Calculated properties

With PET-OMat-S (machine-learned potential), we obtain for monoclinic BrCa₂Cl₃ in Pm a volume of 30.4 Å³/atom.
Calculations on BaFe2S4 in I4/m with PET-OMat-S (machine-learned potential) yield a volume of 21.8 Å³/atom.
Calculations on monoclinic C₂Ge₄Pb₅Sn in C2 with PET-OMAD-S (machine-learned potential) yield a volume of 26.2 Å³/atom.
With PET-OMAD-S (machine-learned potential), we obtain for cubic AgNi₂Sn in Fm3̄m a volume of 14.0 Å³/atom.
Calculations on orthorhombic Co₂Cu₃ in Immm with MEAM (force field) yield a volume of 11.7 Å³/atom.
With GFN1-xTB (tight binding), we obtain for orthorhombic Si₅Sn₃ in Amm2 a volume of 25.4 Å³/atom.
With SevenNet-l3i5 (machine-learned potential), we obtain for orthorhombic Ag₂AsK₄Sb in Amm2 a volume of 33.2 Å³/atom.
Calculations on monoclinic C₂Ni₆S₂Sc in Pm with LDA yield a volume of 12.2 Å³/atom.